Y2Sc2CSb2 (I4/mmm), (100) surface, 11.1 Å film
functional: DFT (r2SCAN)
density of states N(E) averaged over approximately EF ± 0.2 eV: 0.845 states/eV per atom

Rb2KTlBr4 (P2/m), neutral Br vacancy (next to 2 K, 3 Rb and 1 Tl), 32-atom cell, from the pure elements
functional: DFT (PBEsol)
defect formation enthalpy ΔHf: 3.88 eV

BaCu2Si (barium copper silicide) (Pmmn, no. 59), (100)-oriented surface, 4.2 Å film
functional: DFT (r2SCAN)
calculated electronic band gap: 0.00 eV

Ta4VGe3 (tantalum vanadium germanide) (I4/mcm, no. 140), (101)-oriented surface, 11.1 Å film
functional: DFT (r2SCAN)
average nearest-neighbor distance: 2.595 angstrom
geometric slab thickness excluding atomic radii: 9.786 angstrom
smallest interatomic separation: 2.460 angstrom

Al2In3P4As (Cm, no. 8)
functional: DFT (r2SCAN)
calculated electronic band gap: 1.70 eV

Ti2SiGe3 (Pm, no. 6)
functional: PET-OMat-S (machine-learned potential)
ΘD (elastic): 429.4 K

intermetallic WCr3 (Fm-3m, no. 225), neutral O interstitial (O_{i}), 32-atom cell
functional: hybrid DFT (HSE06)
remark: doubtful
density of states N(E) averaged over approximately EF ± 0.4 eV: 0.437 states/eV per atom

MgMoF6 (magnesium molybdenum fluoride) (R-3, no. 148)
functional: DFT (PBEsol)
density of states N(E) averaged over approximately EF ± 0.4 eV: 0.503 states/eV per atom
spin polarization around the Fermi energy: 100 %
largest local spin magnetic moment μ_spin: 1.241 Bohr magnetons

intermetallic Ta3NbRh12 (Im-3m, no. 229)
functional: MACE-MPA-0 (machine-learned potential)
transverse acoustic velocity vT in polycrystalline form: 3.365 km/s
ΘD (elastic): 453.6 K

(110)-oriented intermetallic LaYPdCu surface (F-43m, no. 216), 5.0 Å film
functional: r2SCAN+SOC
WF: 2.68 eV

Ca3PdAl3Ge2 (calcium palladium aluminum germanide) (P-62m, no. 189), (10-10)-oriented surface, 6.0 Å film
functional: r2SCAN+SOC
remark: doubtful: it includes the strain energy of another functional's geometry
surface energy: 1.19 J m-2

intermetallic Pt6Pd2Cu (P-6m2, no. 187), Ga-on-Pt substitution (Ga_{Pt}) (next to 3 Cu and 9 Pt), 16.7% Ga
functional: hybrid DFT (HSE06)
density of states N(E) averaged over approximately EF ± 0.4 eV: 0.688 states/eV per atom

Ga2NP (R3m, no. 160)
functional: LC-ωPBE
calculated max. energy gap near EF: 4.502 eV
calculated energy of the lowest unoccupied state relative to the highest occupied state: 4.502 eV

Cr3Ni12Zn (P4/mmm)
functional: DFT-LDA
density of states N(E) averaged over approximately EF ± 0.4 eV: 1.251 states/eV per atom
spin polarization around the Fermi energy: 51.19 %
largest local spin magnetic moment μ_spin: 2.043 Bohr magnetons

Al4B3P3As4 (R3m, no. 160), neutral antisite P on the As sublattice (P_{As}) (site 4 of 4), 56-atom cell, from the pure elements
functional: r2SCAN+D4
remark: doubtful: it includes the strain energy of another functional's geometry
defect formation enthalpy ΔHf: -0.60 eV

W3Mo2S7Se3 (Cm)
functional: DFT-LDA
conduction-band effective mass: 0.60 m_e

Ga7P3AsSb3 (Cm), neutral Ga vacancy (site 1 of 7), 42-atom cell, from the pure elements
functional: DFT (PBEsol)
remark: doubtful
defect formation enthalpy ΔHf: 1.42 eV

intermetallic Nb3Ru (P4/mmm, no. 123), Mo-on-Nb substitution (Mo_{Nb}) (next to 8 Nb), 1 in 24
functional: DFT (PBEsol)
density of states N(E) averaged over approximately EF ± 0.4 eV: 0.616 states/eV per atom

SrGeF6 (strontium hexafluorogermanate) (R-3m, no. 166), (11-20)-oriented surface, 7.1 Å film
functional: DFT (PBEsol)
surface energy: 0.15 J m-2

BaPtGe (barium platinum germanide) (P213, no. 198)
functional: DFT (PBEsol)
density of states N(E) averaged over approximately EF ± 0.4 eV: 0.294 states/eV per atom

intermetallic RhCo6 (I4/mmm, no. 139)
functional: MS0
density of states N(E) averaged over approximately EF ± 0.4 eV: 0.780 states/eV per atom
spin polarization around the Fermi energy: -38.02 %
largest local spin magnetic moment μ_spin: 1.896 Bohr magnetons

intermetallic Mg2LaPd2 (I4/mmm, no. 139)
functional: DFT (r2SCAN)
density of states N(E) averaged over approximately EF ± 0.2 eV: 0.446 states/eV per atom

Ir3NiB3 (iridium nickel boride) (R-3, no. 148)
functional: hybrid DFT (HSE06)
density of states N(E) averaged over approximately EF ± 0.4 eV: 0.271 states/eV per atom

SrSc2In3 (P4/mmm)
functional: DFT (PBEsol)
bulk modulus B0: 54 GPa